IrRh2Co4 [C2/m, No. 12] by LDA (remark: doubtful: it includes the strain energy of another functional's geometry) => energy of formation 0.1 eV per atom
Sr2Sc2Bi2S [I4/mmm, No. 139], (100) surface plane, 9.7 Å film by PBEsol => surface energy 0.7 J/m²
Y6Ir3CoNi2Zn3 [Imm2] by r2SCAN => volume 19 Å³ per atom
Pd4AuCu, thin film exposing the (110) face, about 12 Å thick by r2SCAN => density of states within about 0.2 eV of the Fermi level 1.212 states/eV per atom
SrSiAs2O8 [C2/m, No. 12] by r2SCAN => volume 13 Å³ per atom
ZrTiSe4 [P2/m, No. 10], As_Se defect (next to 1 Ti and 2 Zr), 1 in 16 by HSE06+D3(BJ) => density of states within about 0.4 eV of the Fermi level 0.179 states/eV per atom
beta-cristobalite-type germanium dioxide [I-42d, No. 122], (110) surface plane, 5.4 Å film by PBE0@PBE => calculated band gap 5.0 eV [lab value: bulk GeO2 (amorphous): optical gap = 5.63 eV]
YSc4In3N8 [C2/m, No. 12], neutral Va_N defect (next to 2 In and 4 Sc), 32-atom cell, from the pure elements by BEEF-vdW (remark: doubtful: it includes the strain energy of another functional's geometry) => defect formation energy 2.4 eV
Ca2Pt3CuAl4 [P-4m2, No. 115] by r2SCAN => density of states within about 0.4 eV of the Fermi level 0.471 states/eV per atom
Sc2IrNi3 [R-3m], La substituting for Sc, 1 in 8 by SevenNet-0 (machine-learned potential) => substitution energy 0.8 eV
Hg6Cd2Se3STe4 [Pm, No. 6] by r2SCAN => energy of formation -0.3 eV per atom
Cd3SnAt8 [Pm, No. 6] by rVV10 => bulk modulus 20 GPa
Ag2InNiF8 [P2/m, No. 10], neutral Va_F defect (next to 1 In and 1 Ni), 24-atom cell by HSE06 => net spin moment of the cell 3.768 μB, largest spin moment on one atom 1.775 μB
Sc4Si3Ge [Cm, No. 8] by MACE-MPA-0 (machine-learned potential) => shear modulus (Hill average) 69.95 GPa, Young's modulus (Hill average) 167.5 GPa, highest zone-centre vibration of the computed cell 333.8 cm⁻¹, energy of mixing from ScSi and ScGe in the Cmcm structure 6.374 meV/atom, Poisson's ratio (Hill average) 0.197, longitudinal speed of sound in a polycrystal 6.972 km/s
NiTa2O6 [P42/mnm], Cd substituting for Ta, 1 in 8 by SOGGA => net spin moment of the cell 5.002 μB, largest spin moment on one atom 1.331 μB
CsHSe [P21/m, No. 11], (100) surface plane, 9.5 Å film by mBEEF => electron affinity 1.3 eV
In6AlGaPtO8 [F-43m, No. 216] by PBEsol => mean electron mass 0.13 electron masses
Sc3Rh2Pt [P4/mmm, No. 123] by r2SCAN (remark: doubtful: the k-mesh, or the interpolation on it, may be too coarse) => lattice constant a 3.229 Å, lattice constant c 9.754 Å
ZrFeCo2 [C2/m, No. 12] by r2SCAN+rVV10 => density of states within about 0.4 eV of the Fermi level 0.864 states/eV per atom, spin polarisation near the Fermi level -38.70 %, largest spin moment on one atom 2.785 μB
Ag5Al3 [C2/m], (100) surface, 13.9 Å film by r2SCAN => work function 4.3 eV
TiAu2Al [Fm-3m], Cu substituting for Au, 1 in 16 by PBEsol => substitution energy 0.4 eV
Sc4HfN4 [R-3m, No. 166] by PBEsol (remark: without LO-TO splitting) => top optical phonon 576 cm⁻¹
LaAgO [P4/nmm, No. 129] by MACE-MPA-0 (machine-learned potential) => energy of formation -2.1 eV per atom
Bi2Sb2S3Se3 [Pmc21, No. 26], nanosheet, 2 layers by r2SCAN+D3(BJ)+SOC (remark: doubtful) => hole mass (harmonic mean over directions) 0.567 m_e